Calculated properties

At the r²SCAN level, H bound to the Ti vacancy in tetragonal Ti2CN [I4_1/amd] (H neighboring 1 C, incl. Ti vacancy formation, μ_H from H2(g), μ_Ti from pure Ti) (remark: not checked against measurements) shows a solution energy (without zero-point energy) of 5.31 eV and a solution energy (with zero-point energy) of 5.42 eV.
According to LAK on r²SCAN geometries, GaAs (F-43m) with Ge on 3.12% of the Ga sites (6.9×10²⁰ cm⁻³) (periodic array of neutral dopants, at the undoped r2SCAN lattice, no spin-orbit coupling) (remark: the same calculation in HSE06 missed its lab check; the sampled k-points may miss some valleys) has a rise of the absorption edge (undoped host with as many electrons in jellium) of 0.636 eV, an optical effective mass (undoped host with as many electrons in jellium) of 0.211 m_e and a unscreened plasma energy (undoped host with as many electrons in jellium) of 2.12 eV.
At the PBE0-D3(BJ)//ωB97X-D3(BJ) level, the gas-phase dissociation Ir(MeCp)(C4H6) → Ir(MeCp) + 1,3-C4H6 (ligand: butadiene) (remark: not checked against measurements) shows a bond dissociation energy at 0 K of 4.84 eV.
According to HSE06 on r²SCAN geometries, a Zn atom (neighbours O at 1.94, 1.98 and 2.01 Å; H at 1.64 Å; nearest metal Zn at 2.90 Å; 1.64 Å from the defect) at an O vacancy holding one H (charge +1; as H on metal; the missing O was bonded to 2 In and 1 Zn; nearest metals Zn at 1.8 Å, In at 2.1 Å, Zn at 2.7 Å, In at 2.7 Å and Zn at 2.9 Å) in a-InZnO (In:Zn = 1:3) (remark: such values missed their lab check; a learned potential made the glass; includes a lasting rearrangement of the glass; the sign means little, as η is near 1) has a quadrupole coupling C_Q of ⁶⁷Zn of 13.6 MHz and a field-gradient asymmetry η of 0.94.
According to transition-state theory with Eckart tunneling on ωB97M-V//ωB97X-D3(BJ), the gas-phase reaction in which the acetylacetonate complex Ir(acac)(CO)2 oxidatively adds H2 to afford IrH2(acac)(CO)2 (acac: acetylacetonate) (remark: this method missed its lab check on rates; may be far slower at low pressure) has a log10 of the reaction probability per collision (100 °C, high-pressure limit) of -16.3, a log10 of the reaction probability per collision (200 °C, high-pressure limit) of -13.4, a log10 of the reaction probability per collision (300 °C, high-pressure limit) of -11.6 and a log10 of the reaction probability per collision (400 °C, high-pressure limit) of -10.3.
At the HSE06 level, t-HfO2 (space group P42/nmc) co-doped with 6.25% La and 6.25% Sc on cation sites plus 3.12% compensating V_O per O site (stress-free, Hf28La2Sc2O62 SQS supercell, one configuration) (remark: not checked against measurements; the tetragonal cell is distorted, and is tetragonal only on average) shows a calculated band gap (counting any defect levels) of 5.91 eV.
According to r²SCAN+rVV10, the reaction OH* + PhSH → SPh* + H2O (PhSH = benzenethiol) on amorphous Al2O3 film surface with an areal OH density of 7.2/nm² (A = 1.11 nm² per cell) (remark: one patch of a glass that a learned potential made; the slab has a lower form) has a H-O distance at the transition state (a bond that the reaction forms) of 1.04 Å, a Al-S distance at the transition state (a bond that the reaction forms) of 2.94 Å, a S-H distance at the transition state (a bond that the reaction breaks) of 1.95 Å, a Al-O distance at the transition state (a bond that the reaction breaks) of 1.88 Å, a lower bound on the transition state's imaginary frequency of 130 cm-1 and a zero-point correction to the transition-state energy (relative to the separated reactants) of 0.11 eV.
At the scalar-relativistic PBE0 level, an isolated system of one neutral calcium atom and one neutral palladium atom (lowest state found, impact parameter b = 0, vs. E_cm) (remark: not checked against measurements) shows a distance of closest approach (at 1 eV) of 1.753 Å, a distance of closest approach (at 3 eV) of 1.661 Å, a distance of closest approach (at 10 eV) of 1.489 Å, a distance of closest approach (at 30 eV) of 1.283 Å, a distance of closest approach (at 100 eV) of 1.028 Å and a distance of closest approach (at 300 eV) of 0.806 Å.
At the r²SCAN on HSE06 geometries level, Si-site Al in sinoite (disilicon dinitride oxide) (charge 0, spin 1/2, about C1 symmetry, nucleus: O with 1 Si at 1.59 Å and 1 Al at 1.69 Å, 2.88 Å from the atom with the most spin) (remark: in a test radical the isotropic part was over 25% off the all-electron value) shows an isotropic ¹⁷O hyperfine coupling a of -1.04 MHz and an axial ¹⁷O hyperfine coupling b (A∥ = a + 2b) of -4.25 MHz.
According to transition-state theory with Eckart tunneling on ωB97M-V//ωB97X-D3(BJ), the bimolecular gas-phase exchange BCl3 + Si2H6 → BHCl2 + SiH3SiH2Cl (remark: not checked against measurements) has a log10 of the rate constant in cm³ molecule⁻¹ s⁻¹ (100 °C, high-pressure limit) of -27.4, a log10 of the rate constant in cm³ molecule⁻¹ s⁻¹ (200 °C, high-pressure limit) of -24.5, a log10 of the rate constant in cm³ molecule⁻¹ s⁻¹ (300 °C, high-pressure limit) of -22.6 and a log10 of the rate constant in cm³ molecule⁻¹ s⁻¹ (400 °C, high-pressure limit) of -21.3.
According to ωB97M-V with measured sublimation enthalpies and rev-vdW-DF2's formation energy of the solid, the reaction 2 Ni(CH2CHCH2)Cp(g) + SiH4(g) → Ni2Si(s) + 2 CpH(g) + 2 CH3CHCH2(g) (remark: this method missed its lab check) has a reaction enthalpy at 298 K of -4.94 eV.
According to r²SCAN+rVV10, a 5-layer stack of WS2 in AbA BcB CaC BcB AbA stacking (stacking sequence read from the bottom up, capital letters denote anions) (remark: not checked against measurements) has a mean electrostatic potential at layer 5's atoms minus layer 4's (from the bottom) of 46.3 mV and an electron transfer upward from layer 4 to layer 5 of -1.63 ×10¹² cm⁻².
At the harmonic transition-state theory on rev-vdW-DF2 level, the reaction CH3CCH3* → CH3CCH2* + H* on W(110) (remark: this method missed its lab check on barriers) shows a log10 of the forward rate constant in s⁻¹ (200 °C) of 13.0, a log10 of the forward rate constant in s⁻¹ (300 °C) of 13.1, a log10 of the forward rate constant in s⁻¹ (400 °C) of 13.1 and a log10 of the backward rate constant in s⁻¹ (300 °C, per site at unit coverages) of 2.1.
According to transition-state theory on RPBE//r²SCAN+rVV10, the etch step *RuF3 + *F → RuF4(g) (the Ru is an adatom, and takes F from the terrace) on Ru(0001) with 1.0×10¹⁴ F/cm² on its terrace (surface area of 1.01 nm² per cell) (remark: not checked against measurements; a higher saddle may lie on the way; a structure isn't fully relaxed; the products lie above the transition state) has a log10 of the rate constant of crossing the barrier in s⁻¹ (25 °C) of 2.1, a log10 of the rate constant of crossing the barrier in s⁻¹ (250 °C) of 6.6 and a log10 of the rate constant of crossing the barrier in s⁻¹ (600 °C) of 9.0.
According to CCSD(T)//ωB97X-D3(BJ), the gas-phase dissociative ionization e⁻ + Rh(C2H4)(CO) → Rh(C2H4) + CO⁺ + 2 e⁻ (remark: not checked against measurements) has a thermochemical threshold energy at 0 K of 15.70 eV.
At the ωB97M-V//ωB97X-D3(BJ) level, the splitting of SnH2(CO)⁺ in vacuum into neutral SnH2 and the CO cation (remark: not checked against measurements) shows a dissociation energy at 0 K of 6.45 eV.
According to r²SCAN, a Zn atom (bonded to 3 O; to 4 O without the defect; 1.48 Å from the defect) at an O vacancy (charge 0; the missing O was bonded to 4 Zn; nearest metals Zn at 1.5 Å, Zn at 1.8 Å, Zn at 1.9 Å, Zn at 3.2 Å and Zn at 3.3 Å) in amorphous In-Ga-Zn-O (In:Ga:Zn = 1:1:4) (remark: such values missed their lab check; a learned potential made the glass) has a quadrupole coupling C_Q of ⁶⁷Zn of 11.4 MHz and a field-gradient asymmetry η of 0.67.
According to HSE06 + Boltzmann transport with a constant mean free path, cubic Hf-Au-Al compound Hf3Au2Al [Fd-3m] (r2SCAN-relaxed structure) (remark: the same calculation in r2SCAN missed its lab check) has an ordinary weak-field Hall coefficient at 295 K (negative if electron-like) of -0.495 ×10⁻¹⁰ m³/C.
At the HSE06 on r²SCAN geometries level, an O atom (bonded to 2 In and 1 Ga; 2.83 Å from the defect) at an O vacancy holding one H (charge +1; as H on metal; the missing O was bonded to 2 In and 1 Ga; nearest metals Ga at 2.0 Å, In at 2.4 Å, In at 2.7 Å, In at 3.1 Å and In at 3.3 Å) in amorphous In-Ga-Zn-O (In:Ga:Zn = 10:1:1) (remark: such values missed their lab check; a learned potential made the glass) shows a quadrupole coupling C_Q of ¹⁷O of 4.54 MHz.
At the r²SCAN+rVV10 level, a zero-bias junction of FE ZrO2(001) (Pca2_1) with Ta-terminated TaC(111) on both sides (NaCl-type TaC strained onto a film of 8 cation planes, sharp-interface monodomain model, polarization relative to the cubic CaF₂-type structure) (remark: this method missed its lab check; includes any change in the interface's bonding) shows a change in the electron barrier on polarization switching (pointing away from the electrode minus toward it) of -0.57 eV, a change in the electron barrier on polarization switching (pointing away from the electrode minus toward it, scaled to a thick film) of -0.50 eV and an effective screening length of -0.040 Å.
According to r²SCAN, Hf0.5Zr0.5O2:Al (Pca2₁, 6.25% cation-site substitution, 1.56% of O sites vacant for charge balance) (epitaxial constraint: polar phase (111), biaxial strain 0%, orientation of lowest energy for this phase, 1 SQS, Hf15Zr15Al2O63) (remark: not checked against measurements) has a calculated band gap (counting any defect levels) of 4.07 eV.
According to HSE06 on r²SCAN geometries, an O atom (bonded to 1 In, 1 Ga and 2 Zn at 1.89 to 2.17 Å) in amorphous InGaZnO4 of low density (5.53 g/cm³) (defect-free, quenched sample 3) (remark: such values missed their lab check; a learned potential made the glass) has a quadrupole coupling C_Q of ¹⁷O of 2.62 MHz.
At the harmonic transition-state theory on rev-vdW-DF2 level, the elementary step SiHN(CH3)2* + * → SiN(CH3)2* + H* on tetragonal MoSi2(112) with Si termination (remark: this method missed its lab check on barriers; a lower path, on which other bonds change too, may exist; the barrier may be too low, as DFT didn't follow the whole path) shows a log10 of the backward rate constant in s⁻¹ (300 °C, per site at unit coverages) of 6.5.
At the HSE06-D3(BJ)//r²SCAN+rVV10 level, the reaction BH3(g) → BH2* + H* (dissociative adsorption) at the two atoms of one dimer (bare Ge and bare Ge) on 2×1-reconstructed clean Ge(001) surface at −3.0% biaxial in-plane strain (A = 2.41 nm² per surface cell) (remark: not checked against measurements) shows an adsorption energy before reaction (negative if bound) of -1.42 eV.
At the r²SCAN level, F on O's site in amorphous In-Ga-Zn oxide (In:Ga:Zn = 3:2:1) (at an O site originally bonded to In at 2.08 Å, In at 2.13 Å, In at 2.27 Å) (remark: a learned potential made the glass; not checked against measurements; one site in one model) shows a reaction energy of filling the O vacancy (negative if favourable) (from ½F2, charge 0 when empty and +1 when filled, Fermi level at the conduction band minimum) of -4.62 eV and a reaction energy of filling the O vacancy (negative if favourable) (from ½F2, charge +2 when empty and +1 when filled, Fermi level at the conduction band minimum) of -4.85 eV.
According to HSE06, an interstitial Zn atom in diamond cubic elemental silicon (charge +1, spin 1/2, about Td symmetry, nucleus: Zn with 10 Si at 2.47 to 2.77 Å, part of the defect and with the most spin) (remark: probably depends on the cell's size; the isotropic part lacks core polarization) has a principal ⁶⁷Zn hyperfine value (smallest in size) of 727 MHz, a principal ⁶⁷Zn hyperfine value (middle in size) of 727 MHz and a principal ⁶⁷Zn hyperfine value (largest in size) of 727 MHz.
According to transition-state theory on r²SCAN+rVV10, the reaction O-H* + Ru(EtCp)(dmpd) → O-Ru(EtCp)* + Hdmpd (Ru(EtCp)(dmpd) = (2,4-dimethylpentadienyl)(ethylcyclopentadienyl)ruthenium) on methyl-functionalized amorphous SiO2 (model of SiOCH) with 2.8 Si-CH3/nm² and 1.4 OH/nm² (1.45 nm² supercell, gas pressure 10 Pa) (remark: this method missed its lab check on sticking probabilities; one patch of a glass that a learned potential made; the product can fall back, so it assumes a further step that takes 1 s; the saddle may be that of another motion; the slab may have a lower form) has a log10 of the net rate per site in s⁻¹, ignoring competing reactions (150 °C) of -8.5, a log10 of the net rate per site in s⁻¹, ignoring competing reactions (250 °C) of -6.9, a log10 of the net rate per site in s⁻¹, ignoring competing reactions (350 °C) of -5.4 and a log10 of the net rate per site in s⁻¹, ignoring competing reactions (450 °C) of -4.7.
According to rev-vdW-DF2//r²SCAN+rVV10, the ligand transfer F* + In(CH3)3 → CH3* + InF(CH3)2, which hands CH3 to a top Hf atom (originally bonded to 5 F and 1 O) on amorphous HfO2 with 6.7 F per nm² (1.19 nm² cell) (remark: not checked against measurements; one patch of a glass that a learned potential made; the surface is metastable, as it has a lower form) has an adsorption energy before reaction (negative if bound) of -0.83 eV, a reaction energy (from the separated reactants to the adsorbed products, before desorption) of -0.27 eV and a reaction energy (from the separated reactants to the separated products, in the surface's lowest form found) of 0.94 eV.
According to HSE06 on r²SCAN geometries, an O atom (bonded to 3 In and 1 Zn; to 2 In and 1 Zn without the defect; 3.13 Å from the defect) at an O vacancy holding one H (charge -1; as H on metal; the missing O was bonded to 3 In and 1 Zn; nearest metals Zn at 1.7 Å, In at 2.1 Å, In at 2.4 Å, In at 2.5 Å and In at 3.5 Å) in amorphous In-Ga-Zn-O (In:Ga:Zn = 3:1:2) (remark: such values missed their lab check; a learned potential made the glass; it may ionize in a larger cell; metals trap two of the electrons, and in HSE06 such forms are almost never as stable as charge +1) has a quadrupole coupling C_Q of ¹⁷O of 2.64 MHz.
At the PBE0-D3(BJ)//ωB97X-D3(BJ) level, the gas-phase dissociative electron attachment e⁻ + WO(NMe2)2 → WO(NMe2)⁻ + NMe2 (remark: not checked against measurements; a ground state's spin is unsure) shows a thermochemical threshold energy at 0 K of 3.02 eV.
According to optB88-vdW//rev-vdW-DF2, BBB/NbSi2(10-12) (Si-terminated) (remark: the same calculation in rev-vdW-DF2 missed its lab check; the surface itself rearranges) has a formation energy (against BH3(g) and H2(g)) of -2.21 eV.
According to r²SCAN-D4//PBE0-D3(BJ), gaseous RhBr2 has an energy of the broken-symmetry doublet relative to the quartet of 23.5 kJ/mol.